DFT results

Within scalar-relativistic r²SCAN, a single gas-phase pair of neutral Al and Ga atoms (for the lowest state found, signed by the polarity of the gallium end) is found to have a dipole moment μ at an interatomic distance of 1.8 Å of -0.14 D, a dipole moment μ at an interatomic distance of 2 Å of -0.20 D and a dipole moment μ at an interatomic distance of 2.2 Å of -0.22 D.
Within ωB97X-D3(BJ), gaseous Hf(CH2SiH2CH2SiH2(cyclo[CHCHCHCHCH]))(CH3O)3 is found to have a molecular dipole moment of 2.46 D.
gaseous PMe3 was studied in PBE0-D3(BJ), where its dipole moment μ equals 1.29 D, its energy of the highest-lying occupied molecular orbital equals -6.33 eV, its calculated H-L gap equals 6.17 eV, its ZPE correction to the electronic energy equals 295.4 kJ/mol, its molar entropy under standard conditions of pressure, 298 K equals 315 J/(mol K) and its harmonic frequency of the strongest IR band equals 3033 cm⁻¹.
an isolated pair of neutral N and Ca atoms (lowest electronic state found, positive if the Ca end is positive) was studied in scalar-relativistic r²SCAN, where its dipole moment μ at an interatomic distance of 0.9 Å equals 1.60 D, its dipole moment μ at an interatomic distance of 1 Å equals 1.30 D, its dipole moment μ at an interatomic distance of 1.1 Å equals 2.25 D, its dipole moment μ at an interatomic distance of 1.2 Å equals 3.18 D, its dipole moment μ at an interatomic distance of 1.3 Å equals 4.09 D and its dipole moment μ at an interatomic distance of 1.4 Å equals 5.08 D.
gaseous GeMe(OMe)3 (name: trimethoxy(methyl)germane) was studied in ωB97M-V without VV10//ωB97X-D3(BJ), where its molecular dipole moment equals 1.03 D.
Within ωB97M-V without VV10//ωB97X-D3(BJ), gaseous Ta(OEt)5 (name: pentaethoxotantalum) is found to have a molecular dipole moment of 1.43 D.
Within PBE0-D3(BJ), gaseous BBr3(AsH3) is found to have a dipole moment μ of 5.14 D, an energy of the highest-lying occupied molecular orbital of -7.58 eV, a calculated H-L gap of 6.52 eV, a ZPE correction to the electronic energy of 81.4 kJ/mol, a molar entropy under standard conditions of pressure, 298 K of 397 J/(mol K) and a harmonic frequency of the strongest IR band of 686 cm⁻¹.
gaseous Ti(OH)(OMe)3 was studied in PBE0-D3(BJ), where its dipole moment μ equals 2.09 D, its energy of the highest-lying occupied molecular orbital equals -7.87 eV, its calculated H-L gap equals 7.12 eV, its ZPE correction to the electronic energy equals 361.2 kJ/mol, its molar entropy under standard conditions of pressure, 298 K equals 497 J/(mol K) and its harmonic frequency of the strongest IR band equals 1192 cm⁻¹.
a single gas-phase pair of neutral P and Ta atoms (for the lowest state found, signed by the polarity of the tantalum end) was studied in scalar-relativistic r²SCAN, where its dipole moment μ at an interatomic distance of 0.6 Å equals 3.86 D, its dipole moment μ at an interatomic distance of 0.7 Å equals 3.47 D, its dipole moment μ at an interatomic distance of 0.8 Å equals 2.79 D, its dipole moment μ at an interatomic distance of 0.9 Å equals 2.28 D, its dipole moment μ at an interatomic distance of 1 Å equals 1.42 D and its dipole moment μ at an interatomic distance of 1.1 Å equals 0.27 D.
Within ωB97X-D3(BJ), gaseous In(CH3)F2 is found to have a molecular dipole moment of 4.62 D.
Within scalar-relativistic r²SCAN, an isolated pair of neutral Mg and Lu atoms (lowest electronic state found, positive if the Lu end is positive) is found to have a dipole moment μ at an interatomic distance of 1.2 Å of 2.84 D, a dipole moment μ at an interatomic distance of 1.3 Å of 2.72 D, a dipole moment μ at an interatomic distance of 1.4 Å of 0.73 D, a dipole moment μ at an interatomic distance of 1.5 Å of 0.67 D, a dipole moment μ at an interatomic distance of 1.6 Å of 0.67 D and a dipole moment μ at an interatomic distance of 1.8 Å of 0.81 D.
Within scalar-relativistic r²SCAN, a single gas-phase pair of neutral Si and Hg atoms (for the lowest state found, signed by the polarity of the mercury end) is found to have a dipole moment μ at an interatomic distance of 1.2 Å of 0.12 D, a dipole moment μ at an interatomic distance of 1.3 Å of 0.43 D, a dipole moment μ at an interatomic distance of 1.4 Å of 0.68 D, a dipole moment μ at an interatomic distance of 1.5 Å of 0.91 D, a dipole moment μ at an interatomic distance of 1.6 Å of 1.11 D and a dipole moment μ at an interatomic distance of 1.8 Å of 1.44 D.
Within PBE0-D3(BJ), gaseous AlF3(C2H4) is found to have a dipole moment μ of 4.22 D, an energy of the highest-lying occupied molecular orbital of -10.04 eV, a calculated H-L gap of 8.07 eV, a ZPE correction to the electronic energy of 160.9 kJ/mol, a molar entropy under standard conditions of pressure, 298 K of 370 J/(mol K) and a harmonic frequency of the strongest IR band of 899 cm⁻¹.
Within ωB97M-V without VV10//ωB97X-D3(BJ), gaseous OsO2F (name: fluorodioxoosmium) is found to have a molecular dipole moment of 0.24 D.
Within rev-vdW-DF2, gaseous Ni(C10H20N3S2)2 (C10H20N3S2 has SMILES CCN(CC)C(=S)N=C([S-])N(CC)CC) (from the crystal with space group P-1, 2 formula units per primitive cell) is found to have a molecular dipole moment of 0.01 D and a mean Ni–S bond distance of 2.158 Å.
Within ωB97M-V without VV10//ωB97X-D3(BJ), gaseous TaCl4(NC4H8) (name: tetrachloro(pyrrolidino)tantalum) is found to have a molecular dipole moment of 5.06 D.
Within rev-vdW-DF2, gaseous Fe(C5H4Me)2 (from the crystal with space group P21/c, 4 formula units per primitive cell) is found to have a molecular dipole moment of 0.50 D and a mean Fe–C bond distance of 2.035 Å.
Within ωB97X-D3(BJ), gaseous GeH2 is found to have a molecular dipole moment of 0.05 D.
Within ωB97M-V without VV10//ωB97X-D3(BJ), gaseous In(NEtMe)3 (name: tris(ethylmethylamido)indium) is found to have a molecular dipole moment of 0.92 D.
Within PBE0-D3(BJ), gaseous SbCl3(OH2) is found to have a dipole moment μ of 3.10 D, an energy of the highest-lying occupied molecular orbital of -8.32 eV, a calculated H-L gap of 6.44 eV, a ZPE correction to the electronic energy of 72.6 kJ/mol, a molar entropy under standard conditions of pressure, 298 K of 408 J/(mol K) and a harmonic frequency of the strongest IR band of 417 cm⁻¹.
gaseous tBuNHNH2 (name: tert-butylhydrazine) was studied in ωB97M-V without VV10//ωB97X-D3(BJ), where its molecular dipole moment equals 1.59 D and its static isotropic electronic polarizability α$_{iso}$ equals 10.6 Å^3.
Within PBE0-D3(BJ), gaseous Nb(NtBu)(OiPr)3 is found to have a dipole moment μ of 1.57 D, an energy of the highest-lying occupied molecular orbital of -6.95 eV, a calculated H-L gap of 6.71 eV, a ZPE correction to the electronic energy of 1106.8 kJ/mol, a molar entropy under standard conditions of pressure, 298 K of 686 J/(mol K) and a harmonic frequency of the strongest IR band of 1169 cm⁻¹.
an isolated pair of neutral Mn and In atoms (lowest electronic state found, positive if the In end is positive) was studied in scalar-relativistic r²SCAN, where its dipole moment μ at an interatomic distance of 0.7 Å equals -1.30 D, its dipole moment μ at an interatomic distance of 0.8 Å equals -1.33 D, its dipole moment μ at an interatomic distance of 0.9 Å equals -1.32 D, its dipole moment μ at an interatomic distance of 1 Å equals -2.20 D, its dipole moment μ at an interatomic distance of 1.1 Å equals -1.74 D and its dipole moment μ at an interatomic distance of 1.2 Å equals -2.02 D.
gaseous Rh(N2) (name: (dinitrogen)rhodium) was studied in ωB97M-V without VV10//ωB97X-D3(BJ), where its molecular dipole moment equals 1.90 D.